Calculated properties

We ran MACE-MPA-0 (machine-learned potential) on trigonal Bi2SSbTe2 (space group P-3m1) and found that its arithmetic mean of the Voigt and Reuss shear moduli is 11.67 GPa, its E_VRH is 32.50 GPa, its stiffness matrix element C11 is 74.56 GPa, its stiffness matrix element C12 is 42.05 GPa, its stiffness matrix element C13 is 46.49 GPa and its stiffness matrix element C33 is 49.31 GPa.
When tetragonal HfN2Nb (space group P4/mmm) (on the lattice of HfZrN2) is calculated with PET-OMat-S (machine-learned potential), the arithmetic mean of the Voigt and Reuss shear moduli is 101.2 GPa, the E_VRH is 263.6 GPa, the stiffness matrix element C11 is 358.8 GPa, the stiffness matrix element C12 is 200.0 GPa, the stiffness matrix element C13 is 112.0 GPa and the stiffness matrix element C33 is 439.4 GPa.
We ran PET-MAD-S 1.6 (machine-learned potential) on tetragonal BaPPd2Sb (space group P4mm) and found that its arithmetic mean of the Voigt and Reuss shear moduli is 23.94 GPa, its E_VRH is 62.71 GPa, its stiffness matrix element C11 is 121.4 GPa, its stiffness matrix element C12 is 12.47 GPa, its stiffness matrix element C13 is 43.92 GPa and its stiffness matrix element C33 is 61.06 GPa.
When tetragonal Fe2Mn3 (space group I4/mmm) is calculated with PET-OMat-S (machine-learned potential) (remark: not the ground state), the arithmetic mean of the Voigt and Reuss shear moduli is 70.93 GPa, the E_VRH is 188.4 GPa, the stiffness matrix element C11 is 231.2 GPa, the stiffness matrix element C12 is 159.8 GPa, the stiffness matrix element C13 is 160.8 GPa and the stiffness matrix element C33 is 219.3 GPa.